Simulation summary

crystal, symmetry, system, functional, remark, computed band gap [eV], measured
gallium niobium oxide (GaNbO4), C2/m, -, B3LYP+SOC, -, 5.44, -
Pd5Mn intermetallic, Cmmm, -, r2SCAN meta-GGA, -, 0.00, -
GaAl2BP4, Pmm2, P = 4.5 GPa, RS-DDH, -, 1.49, -
TiSnTeSSe2, P1, -, r2SCANh, -, 1.05, -
WMo2STe4Se, Cm, -, rVV10, -, 0.76, -
Sr2PtH4, I4/mmm, -2% biaxial strain in the (001) plane, HSE06 hybrid DFT, -, 1.22, -
Zn3S2Te, I-4m2, -, DFT (PBEsol), -, 1.11, -
MoMnFeAl, P4mm, "+3.6% biaxial strain in the (100) plane, other dimensions held", r2SCAN meta-GGA, -, 0.00, -
SiSSe, Ima2, -, DD-RSH-CAM, -, 3.91, -
indium aluminum nitride (In2AlN3), P3m1, "-3% biaxial strain in (0001), no Poisson relaxation", DFT (PBEsol), -, 0.34, -
cadmium zinc telluride (CdZnTe2), Cm, -, HSE06 hybrid DFT, -, 1.74, -
lead beryllium tin telluride (PbBeSnTe3), Imm2, -, HSEsol, -, 0.00, -
CsRbAu2Cl2F4, Cm, -, HSE06 hybrid DFT, -, 2.70, -
LuSF, P4/nmm, -, DFT (PBEsol), -, 1.13, -
La2PtAl3, R-3m, at 0.5 GPa, HSEsol, -, 0.00, -
LuSbBr6, C2, -, r2SCAN+D3(BJ), -, 3.34, -
CaSnP2O8, C2/m, -, HSE06 hybrid DFT, -, 5.53, -
Sb4O4TeS, Cmmm, -, DFT (PBEsol), -, 0.00, -
Sc2IrSn intermetallic, P4/mmm, -, HSE06 hybrid DFT, -, 0.00, -
Y2BiO2, I4/mmm, +1.5% uniaxial strain along [100], HISS, -, 0.00, "unstrained Y2BiO2 (I4/mmm): band gap 0 eV (a metal, no gap)"
PtSSe, P-3m1, -, HSE06+D3(BJ), doubtful: it relaxed to a cell whose proportions differ from the given one's by over 8%, 0.00, -
HgBe4S5, I-4m2, -3% uniaxial strain along [110], GAM, -, 2.37, -
cadmium gallium oxide (Cd2Ga2O5), R3m, -, r2SCAN meta-GGA, -, 0.44, -
niobium boride (NbB4), C2/m, -, r2SCAN meta-GGA, -, 0.00, -